| formula | system | functional | remark | result |
|---|---|---|---|---|
| Ga-Zn-O in the amorphous phase (Ga:Zn at. ratio 1:2) | O atom (bonded to 3 Ga; 3.47 Å from the defect) at an O vacancy (charge +2; the missing O was bonded to 1 Ga and 2 Zn; nearest metals Zn at 1.7 Å, Ga at 2.6 Å, Zn at 3.1 Å, Zn at 3.2 Å and Ga at 3.3 Å) | LAK on r2SCAN geometries | such values missed their lab check; a learned potential made the glass | C_Q(¹⁷O) 5.41 MHz |
| SiH₃CH₃(ads) → SiH₂CH₃(ads) + H(ads) over O-precovered (13.4 per nm²) Ru/Si-terminated RuSi(110) of the CsCl type | supercell area of 0.97 nm² | rev-vdW-DF2 | the layer has a lower arrangement that the search missed; the surface itself rearranges; counts from the reactant's rearranged layer; the top may be too high, as its layer is in a higher form than the reactant's; may include a further rebuilding of the surface; the barrier may be too low, as DFT didn't follow the whole path | Si–H distance in the transition state, breaking bond 1.79 Å; imaginary frequency of the transition state (magnitude, rigid slab) 125 cm-1; total net Bader charge of the adsorbed species in the TS geometry 0.16 e; change in forward activation energy on including zero-point energy -0.01 eV |
| bare Mo(110) surface | band of the N-C stretch of CH2 bonded to two Mo and N (mixed with the N-C stretch of CH3 bonded to N; one mode per cell) at the reacting site after the step NMe2* → MeN=CH2* + H* (earlier: NMe2 is adsorbed alone), 1.1 nm² surface cell | r2SCAN+rVV10 | the product may have lower forms | average interatomic distance in the bonds that stretch 1.444 Å; Cartesian spring constant between the bonded atoms along the internuclear axis 18.6 eV/Å²; weight of the assigned motion in the band 50 % |
| transition state 1 of the aqueous reaction in which water, aided by NH₃, splits the Si–N bond of the Si nitride model cluster Si(NH₂)F₂-N(SiH₃)₂ | 3 further explicit waters, etchant at 1 mol/L, associative path; at this point: Si-O forms | ωB97M-V/SMD//B3LYP-D4 | - | Wiberg index of the scissile Si–N bond to the leaving group 0.80; q_IAO(central Si) 1.94 e; IAO atomic charge on the departing N atom -1.34 e |
| Ru(0001), with a quarter layer of O in hcp hollows (2×2) | band of the antisymmetric Pt-C stretch of CH3 bonded to Pt (mixed with the skeletal bend at CH bonded to two C and Pt; 3 modes per cell) at the reacting site after the step Pt(MeCp)Me3 → C9H15Pt* + H* (Pt(MeCp)Me3 dissociates at a C-H bond of the ring's methyl), 1.0 nm² cell | r2SCAN+rVV10 | such values missed their lab check in r2SCAN+rVV10; the product may have lower forms | harmonic vibrational frequency of the band's lowest mode 549 cm-1; max. harmonic freq. in the band 573 cm-1 |
| glassy La₂Si₂O₇ | reaction Si-O + HBr → Si-Br + H-O of one molecule with one Si-O bond, one bond selected for low E_product, r = 1.7 Å, θ(Si–O–Si) = 140°, nearest neighbors of attacked Si: 4 O, of leaving O: 2 Si | r2SCAN+rVV10 | a learned potential made the glass; other bonds change too; the molecule splits at another bond first | ZPE correction to ΔE_rxn (relative to the separated gas molecule and glass) 0.13 eV |
| a-InGaZnO₄ obtained at a quenching rate of 3 K ps⁻¹ | Ga atom (bonded to 4 O; 2.41 Å from the defect) at interstitial H (charge -1; as a hydroxyl; nearest metals Ga at 2.4 Å, Zn at 2.4 Å, In at 2.5 Å, In at 2.8 Å and Ga at 3.3 Å) | HSE06 on r2SCAN geometries | such values missed their lab check; a learned potential made the glass; it may ionize in a larger cell; metals trap two of the electrons, and in HSE06 such forms are almost never as stable as charge +1; includes a lasting rearrangement of the glass; the sign means little, as η is near 1 | ⁷¹Ga quadrupolar coupling constant C_Q 11.7 MHz |
| In-Zn-O in the amorphous phase (In:Zn at. ratio 1:2) | In atom (bonded to 5 O; 2.75 Å from the defect) at interstitial H (charge +1; as a hydroxyl; nearest metals Zn at 2.4 Å, Zn at 2.5 Å, Zn at 2.6 Å, In at 2.7 Å and Zn at 3.0 Å) | r2SCAN | such values missed their lab check, which had only other elements; a learned potential made the glass | C_Q(¹¹⁵In) 178 MHz; EFG tensor asymmetry 0.66 |